Simulation summary

compound  space group  method  density [g/cm³]  energy above competing phases [meV/atom]  cohesive energy [eV/atom]
BiSbTe2Se2  #8  r²SCAN+rVV10  6.61  35  2.86